DFT results

1. Hf5O2P5 in C2/m, No. 12: PBEsol V/N 16.0 Å3/atom